Simulation summary

crystal	theory	remark	electron barrier height [eV]	hole barrier height [eV]
palladium ditelluride (0001) [P$\bar{3}$m1]/beryllium telluride (110) [F$\bar{4}$3m] Schottky contact	r2SCAN+rVV10 with HSE06 band edges	this method failed a lab check: a barrier's change between two metals on one substrate	1.74	0.642
aluminum (100) [Fm$\bar{3}$m]/neodymium aluminate (01$\bar{1}$2) [R$\bar{3}$c] Schottky contact, coincidence cell 3	r2SCAN+rVV10 with HSE06 band edges	this method failed a lab check: a barrier's change between two metals on one substrate; 4f levels left out	2.21	3.46
lanthanum (0001) [P6$_3$/mmc]/gallium phosphate (0001) [P3$_1$21] Schottky contact	r2SCAN+rVV10 with HSE06 band edges	this method failed a lab check: a barrier's change between two metals on one substrate	1.18	5.53
diiron boride (101) [I4/mcm]/silica (100) [P4$_1$2$_1$2] Schottky contact, coincidence cell 2	r2SCAN+rVV10 with HSE06 band edges	this method failed a lab check: a barrier's change between two metals on one substrate	3.44	4.12
P21/m ZrTe3(001) on Cmcm SnSe(010)	r2SCAN+rVV10 with HSE06 band edges	this method failed a lab check: a barrier's change between two metals on one substrate	0.570	-0.0810
graphite/1L-MoSe$_2$ contact	r2SCAN+rVV10 with HSE06 band edges	this method failed a lab check: a barrier's change between two contacts, against spectra	0.693	1.11
Y$_5$Si$_3$ on a silicon (001) substrate	r2SCAN with HSE06 band edges	-	0.168	0.951
gold (100) [Fm$\bar{3}$m]/Mg$_3$NF$_3$ (100) [Pm$\bar{3}$m] Schottky contact	r2SCAN+rVV10 with HSE06 band edges	this method failed a lab check: a barrier's change between two metals on one substrate	2.84	2.64